{"compound": "pristine α-Al₂O₃(0001)", "system": "ordered monolayer of the thiol C18H38S (R-SH → RS* + H*, R = octadecyl, H* on a surface anion), 5.11 molecules per nm², 1 per cell", "method": "rev-vdW-DF2", "remark": "this kind of calculation missed its lab check", "adlayer thickness from the outermost atom of the uncoated surface to that of the adsorbates, disregarding hydrogen [Å]": 22.3}
{"compound": "pristine TiC(100)", "system": "ordered monolayer of the thiol C10H5F17S (R-SH → RS* + ½ H2, R = 1H,1H,2H,2H-perfluorodecyl), 3.06 molecules per nm², 2 per cell", "method": "rev-vdW-DF2", "remark": "this kind of calculation missed its lab check", "adlayer thickness from the outermost atom of the uncoated surface to that of the adsorbates, disregarding hydrogen [Å]": 12.7}
{"compound": "Pd(111) (clean surface)", "system": "ordered monolayer of the amine C4H11N (R-NH2 → RNH2*, R = butyl), 3.81 molecules per nm², 1 per cell", "method": "rev-vdW-DF2", "remark": "this kind of calculation missed its lab check; r2SCAN+rVV10's magnetism here may be an artefact", "adlayer thickness from the outermost atom of the uncoated surface to that of the adsorbates, disregarding hydrogen [Å]": 4.9}
{"compound": "pristine GaN(101̄0)", "system": "ordered monolayer of the alcohol C4H10O (R-OH → RO* + H*, R = butyl, H* on a surface anion), 3.04 molecules per nm², 1 per cell", "method": "rev-vdW-DF2", "remark": "this kind of calculation missed its lab check", "adlayer thickness from the outermost atom of the uncoated surface to that of the adsorbates, disregarding hydrogen [Å]": 3.6}
{"compound": "Ru(0001) (clean surface)", "system": "ordered monolayer of the carboxylic acid C8H8O2 (R-COOH → RCOO* + ½ H2, R = benzyl), 3.17 molecules per nm², 1 per cell", "method": "rev-vdW-DF2", "remark": "this kind of calculation missed its lab check", "adlayer thickness from the outermost atom of the uncoated surface to that of the adsorbates, disregarding hydrogen [Å]": 6.3}
{"compound": "Au(111) (clean surface)", "system": "ordered monolayer of the amine C10H6F17N (R-NH2 → RNH2*, R = 1H,1H,2H,2H-perfluorodecyl), 2.29 molecules per nm², 1 per cell", "method": "rev-vdW-DF2", "remark": "this kind of calculation missed its lab check; without the herringbone reconstruction", "adlayer thickness from the outermost atom of the uncoated surface to that of the adsorbates, disregarding hydrogen [Å]": 10.4}
{"compound": "Al(111) (clean surface)", "system": "ordered monolayer of C6H6O (R-OH → RO* + ½ H2, R = phenyl), 3.63 molecules per nm², 1 per cell", "method": "rev-vdW-DF2", "remark": "this kind of calculation missed its lab check", "adlayer thickness from the outermost atom of the uncoated surface to that of the adsorbates, disregarding hydrogen [Å]": 4.9}
{"compound": "pristine NiAl(110)", "system": "ordered monolayer of the thiol C11H24OS (R-SH → RS* + ½ H2, R = 11-hydroxyundecyl), 4.33 molecules per nm², 1 per cell", "method": "rev-vdW-DF2", "remark": "this kind of calculation missed its lab check", "adlayer thickness from the outermost atom of the uncoated surface to that of the adsorbates, disregarding hydrogen [Å]": 12.5}
{"compound": "pristine MgO(100)", "system": "ordered monolayer of C6H6O (R-OH → RO* + H*, R = phenyl, H* on a surface anion), 4.55 molecules per nm², 2 per cell", "method": "rev-vdW-DF2", "remark": "this kind of calculation missed its lab check; protons moved, so the layer isn't quite the equation's product", "adlayer thickness from the outermost atom of the uncoated surface to that of the adsorbates, disregarding hydrogen [Å]": 5.8}
{"compound": "unmodified HfO₂(001) in the monoclinic phase", "system": "ordered monolayer of the sulfonic acid C10H5F17O3S (R-SO3H → RSO3* + H*, R = 1H,1H,2H,2H-perfluorodecyl, H* on a surface anion), 2.53 molecules per nm², 2 per cell", "method": "rev-vdW-DF2", "remark": "this kind of calculation missed its lab check; includes a rearrangement of the surface", "adlayer thickness from the outermost atom of the uncoated surface to that of the adsorbates, disregarding hydrogen [Å]": 11.1}
{"compound": "unmodified ZrO₂(001) in the monoclinic phase", "system": "ordered monolayer of the carboxylic acid C13H26O2 (R-COOH → RCOO* + H*, R = dodecyl, H* on a surface anion), 3.73 molecules per nm², 1 per cell", "method": "rev-vdW-DF2", "remark": "this kind of calculation missed its lab check; includes a rearrangement of the surface", "adlayer thickness from the outermost atom of the uncoated surface to that of the adsorbates, disregarding hydrogen [Å]": 11.3}